Simulation summary

YAl<sub>4</sub>GaN<sub>6</sub> [P3m1] by GW (G₀W₀@PBE) => calculated band gap 3.60 eV